Calculated properties

According to DFT (PBEsol), a single P adatom on Mg(0001) (remark: the same calculation in r2SCAN+rVV10 missed its lab check on barriers) has a surface migration energy by the hopping mechanism, easiest direction of 0.212 eV. According to r²SCAN+rVV10, a single Cl adatom on Pt(100) (remark: this method missed its lab check on barriers) has a surface migration energy by the hopping mechanism, easiest direction of 0.258 eV. At the DFT (PBEsol) level, a Ga monomer on bare AlN(10$\bar{1}$0) (remark: the same calculation in r2SCAN+rVV10 missed its lab check on barriers) shows a surface migration energy by the hopping mechanism, easiest direction of 0.110 eV. At the DFT (PBEsol) level, a single Pt adatom on 1.5% biaxially tensile-strained Al(111) (remark: not checked against measurements; the adatom is metastable, as it's lower once it enters or rearranges the surface) shows a surface migration energy by the hopping mechanism, easiest direction of 0.044 eV and an E$_a$ (exchange mechanism, adatom with surface atom) of 0.053 eV. According to r²SCAN+rVV10, a Pb adatom on Hf(0001) (remark: this method missed its lab check on barriers; the slab's magnetism may be an artefact) has a surface migration energy by the hopping mechanism, easiest direction of 0.162 eV. At the RPBE level, a single Pt adatom on Au(111) under 1.5% of biaxial compression (remark: not checked against measurements) shows a surface migration energy by the hopping mechanism, easiest direction of 0.105 eV. At the HSE06//r²SCAN+rVV10 level, a Sn monomer on bare GaN(10$\bar{1}$0) (remark: the same calculation in r2SCAN+rVV10 missed its lab check on barriers; assumes that the spin changes freely along the path) shows a surface migration energy by the hopping mechanism, easiest direction of 0.548 eV. According to r²SCAN+rVV10, a single W adatom on Mo(110) with Au in a quarter of its top layer (remark: not checked against measurements; the adatom is metastable, as it's lower once it enters or rearranges the surface; the added element's arrangement is assumed) has a surface migration energy by the hopping mechanism, easiest direction of 1.493 eV and an E$_a$ (exchange mechanism, adatom with surface atom) of 0.920 eV. At the DFT (PBEsol) level, one Ir adatom on monolayer WS$_2$ stretched biaxially by 3% (remark: the same calculation in r2SCAN+rVV10 missed its lab check on barriers) shows a surface migration energy by the hopping mechanism, easiest direction of 1.538 eV. At the DFT (PBEsol) level, a single Si adatom on Si(100)-(2×1), with one H on each dimer atom (remark: the same calculation in r2SCAN+rVV10 missed its lab check on barriers; the adatom is metastable, as it's lower once it enters or rearranges the surface; it may sink or react before it hops; it has partly or wholly broken a bond of the surface) shows a surface migration energy by the hopping mechanism, easiest direction of 0.833 eV and a surface migration energy by the hopping mechanism, second easiest direction of 0.933 eV. According to DFT (PBEsol), a Sn adatom on Nb(110) (remark: the same calculation in r2SCAN+rVV10 missed its lab check on barriers) has a surface migration energy by the hopping mechanism, easiest direction of 0.277 eV. At the DFT (PBEsol) level, a single Au adatom on W(110) under 1.5% of biaxial tension (remark: not checked against measurements) shows a surface migration energy by the hopping mechanism, easiest direction of 0.264 eV. At the r²SCAN+rVV10 level, isolated Co_ad on Ru(0001) with a 1/4 ML O adlayer (remark: not checked against measurements; functionals disagree on its spin; the slab's magnetism may be an artefact; the added element's arrangement is assumed) shows a surface migration energy by the hopping mechanism, easiest direction of 0.138 eV. At the RPBE level, a Na adatom on Zn(0001) (remark: the same calculation in r2SCAN+rVV10 missed its lab check on barriers; a barrier under about 0.01 eV isn't resolved) shows a surface migration energy by the hopping mechanism, easiest direction of 0.000 eV. According to r²SCAN+rVV10, a single Re adatom on bare TaC(100) (remark: this method missed its lab check on barriers; functionals disagree on its spin) has a surface migration energy by the hopping mechanism, easiest direction of 0.389 eV. At the DFT (PBEsol) level, a Pd adatom on Rh(100) (remark: the same calculation in r2SCAN+rVV10 missed its lab check on barriers) shows a surface migration energy by the hopping mechanism, easiest direction of 0.826 eV.